Calculated properties

According to r²SCAN, YMnGe3 (P63/mmc) has a Ge 4p orbital occupancy per atom of 2.9 and an occupied Ge 4p band centre relative to E$_{F}$ of -3.80 eV.